Li12Mn4SO11 (Amm2) by r²SCAN (remark: not the ground state; doubtful: it includes the strain energy of another functional's geometry) → E_form -1.97 eV/atom
Mg5HgO6 (P2/m) by RPBE → average electron effective mass 0.30 m₀
hexagonal titanium aluminum carbide Ti2Al3C4 (P63/mmc, hexagonal) by LDA → mean density of states in a window of roughly ±0.4 eV centred on E_F 0.166 states/eV per atom
tetragonal manganese(II) fluoride (P42/mnm, tetragonal), fixed FeF2 cell by LDA → theoretical bandgap 1.78 eV [experiment: unstrained MnF2 (rutile, P42/mnm): band gap = 9.0 eV]
monoclinic indium copper oxide InCu7O4 (P2/m, monoclinic), -1.5% (100) biaxial strain by r²SCAN → theoretical direct band gap 0.942 eV
monoclinic sodium hydroxide (P21/m, monoclinic) by GW (G0W0 from PBEsol) → theoretical direct band gap 6.258 eV
ordered Sn0.5Ge0.5Se2, two-dimensional structure by GGA-PBE (remark: doubtful: the gap is so narrow that the bands may be inverted) → hole conductivity effective mass (directional harmonic mean) 0.365 m₀
hafnium vanadium sulfide HfVS4, two-dimensional structure, uniaxially strained in-plane by -0.8%, normal to a shortest lattice vector by GGA-PBE → net spin moment 0.17 μB per atom
rhombohedral niobium zirconium carbide NbZrC2 (R-3m, rhombohedral) by GGA-PBEsol → mean density of states in a window of roughly ±0.2 eV centred on E_F 0.321 states/eV per atom, average Fermi velocity 6.255 10⁵ m/s
monoclinic niobium zirconium telluride NbZr2Te6 (C2/m, monoclinic) by PET-OMat-S (machine-learned potential) (remark: without LO-TO splitting) → highest phonon wavenumber at q = 0 (without LO–TO splitting) 223 cm^-1
SnSi4Ge5 (Cm), -2% uniaxial strain along [001] by r²SCAN → strain-induced change in total energy 4.841 meV atom⁻¹, tension-positive uniaxial stress -3.305 GPa
tetragonal lutetium silver sulfide LuAgS2 (I41/amd, tetragonal), +1.6% (100) biaxial strain by GGA-PBEsol → hole conductivity effective mass (directional harmonic mean) 0.526 m₀, strain-induced change in total energy -0.763 meV atom⁻¹, average in-plane stress (σ_xx + σ_yy)/2 (tensile > 0) 1.330 GPa
hexagonal SbNbS4 (P-6m2, hexagonal) by PBE+D3(BJ) → theoretical bandgap 0.00 eV
rhombohedral intermetallic PdAu (R-3m, rhombohedral), +1.5% (0001) biaxial strain by GGA-PBE → mean density of states in a window of roughly ±0.2 eV centred on E_F 0.647 states/eV per atom, average Fermi velocity 4.989 10⁵ m/s
rhombohedral zinc metasilicate (R32, rhombohedral), uniaxially strained by +3.6% along [0001] by GGA-PBE → strain averaged over the two transverse directions -0.626 %
rock-salt indium nitride (Fm-3m, cubic), fixed HfN cell by GGA-PBE → Voigt–Reuss–Hill shear modulus 130.2 GPa, E_VRH 335.6 GPa, elastic modulus C11 438.2 GPa, elastic modulus C12 177.8 GPa, elastic modulus C44 130.3 GPa